{"compound": "δ1-molybdenum mononitride", "method": "r²SCAN", "vib. free energy (50 K) [meV/atom]": 60, "vib. free energy (100 K) [meV/atom]": 59, "vib. free energy (200 K) [meV/atom]": 51, "vib. free energy (298 K) [meV/atom]": 35, "vib. free energy (600 K) [meV/atom]": -52, "vib. free energy (1000 K) [meV/atom]": -224}
{"compound": "RaF2", "space_group": "Fm-3m", "method": "r²SCAN", "vib. free energy (50 K) [meV/atom]": 30, "vib. free energy (100 K) [meV/atom]": 25, "vib. free energy (200 K) [meV/atom]": 5, "vib. free energy (298 K) [meV/atom]": -26, "vib. free energy (600 K) [meV/atom]": -165, "vib. free energy (1000 K) [meV/atom]": -408}
{"compound": "KGd₂CuSe₄", "space_group": "No. 63", "method": "r2SCAN+rVV10", "vib. free energy (50 K) [meV/atom]": 22, "vib. free energy (100 K) [meV/atom]": 17, "vib. free energy (200 K) [meV/atom]": -8, "vib. free energy (298 K) [meV/atom]": -44, "vib. free energy (600 K) [meV/atom]": -199, "vib. free energy (1000 K) [meV/atom]": -464}
{"compound": "tungsten(IV) oxide", "space_group": "No. 136", "method": "r2SCAN+U", "vib. free energy (50 K) [meV/atom]": 69, "vib. free energy (100 K) [meV/atom]": 67, "vib. free energy (200 K) [meV/atom]": 59, "vib. free energy (298 K) [meV/atom]": 44, "vib. free energy (600 K) [meV/atom]": -37, "vib. free energy (1000 K) [meV/atom]": -201}